Computed values

Crystal; Symmetry; Case; Functional; Remark; off-center displacement of W [angstrom]
4H-SiC; P6_3mc; Si-site W (WSi), 4H, Si(k) site, charge state +1, 1 unpaired electron; r²SCAN; rough, as its electronic state depends on the k-points; 0.07